Simulation summary

[DD-r2SCAN] beta-trisilicon tetranitride (P63/m), P-for-Si substitution neighboring a P-for-Si substitution, net spin moment: 1 μB for charge +1, 0 μB for charge 0, metastable defect configuration for charge +1 (remark: it has rearranged away from the named sites; one charge is never the lowest (negative U); such values missed their lab check): vertical transition energy for radiative electron capture, initial charge state +1 = 2.98 eV, vertical photoionization energy for electron emission from charge state 0 = 5.92 eV, vertical PL energy, valence band hole captured by the defect at q = 0 = 1.03 eV, vertical hole photoionization energy of the defect in charge state +1 = 3.97 eV
[HSE06] 3C-gallium monophosphide, Pd-for-Ga substitution, total spin moment of 3 μB in the 0 charge state and 2 μB in the -1 charge state (remark: the spin is unsure; such energies were too low in their lab check): vertical transition energy for radiative electron capture, initial charge state 0 = 1.29 eV, vertical photoionization energy for electron emission from charge state -1 = 1.69 eV, vertical PL energy, valence band hole captured by the defect at q = -1 = 0.57 eV, vertical hole photoionization energy of the defect in charge state 0 = 0.97 eV